Computed values

We ran r2SCAN+D3(BJ)-ATM on CO2-III in Cmce and found that its structural energy difference relative to the Pa-3 form is 8.22 meV per atom.